Calculated properties

1. Zr2AgAl (space group P4/mmm), neutral Al interstitial, 32-atom simulation cell, with respect to the elemental phases: HSE (remark: doubtful: it includes the strain energy of another functional's geometry) formation energy E_f 1.43 eV
2. CaMg2Al2N4 (space group Cm), neutral Al vacancy (site 2 of 2), 27-atom simulation cell, with respect to the elemental phases: r²SCAN formation energy E_f 8.59 eV
3. BaPb2Ti3O9 (space group Pm), neutral antisite Ba on the Pb sublattice (site 1 of 2), 30-atom simulation cell, with respect to the elemental phases: MACE-MPA-0 (machine-learned potential) formation energy E_f -3.71 eV
4. CuAlSnSe4 (space group Imma), neutral Cu interstitial, 28-atom cell, from the pure elements: HSE (remark: doubtful: it includes the strain energy of another functional's geometry) formation energy E_f 0.46 eV
5. Ga3Se4 (space group P-43m), neutral Se vacancy, 28-atom supercell, Se-rich conditions: HSE (remark: doubtful: it includes the strain energy of another functional's geometry) formation energy E_f -1.49 eV
6. V6IrAu (space group Pm-3), neutral B in an interstitial position, 32-atom simulation cell, with respect to the elemental phases: MS0 (remark: doubtful: it includes the strain energy of another functional's geometry) formation energy E_f 1.85 eV
7. NbTi3O8 (space group Pmm2), neutral Ti interstitial, 24-atom cell, from the pure elements: GGA-PBEsol (remark: doubtful: the cell isn't fully relaxed) formation energy E_f 1.51 eV
8. HfNiAl5 (space group P4/mmm), neutral Ni vacancy, 28-atom cell, from the pure elements: r²SCAN formation energy E_f 2.32 eV
9. Sr6Ga5N (space group R-3c), neutral Sr vacancy, 24-atom simulation cell, with respect to the elemental phases: GGA-PBEsol formation energy E_f 1.82 eV
10. SrRh6Ge3Si (space group P-6m2), neutral C in an interstitial position, 33-atom simulation cell, with respect to the elemental phases: GGA-PBEsol formation energy E_f 2.02 eV
11. Co5Se8 (space group I-4m2), neutral antisite Se on the Co sublattice (4-fold site), 26-atom supercell, Se-rich conditions: r²SCAN formation energy E_f 1.18 eV
12. Mg2AuZn3 (space group Fmmm), neutral antisite Au on the Mg sublattice (next to 2 Au, 2 Mg and 10 Zn), 36-atom simulation cell, with respect to the elemental phases: GGA-PBEsol (remark: doubtful) formation energy E_f 0.19 eV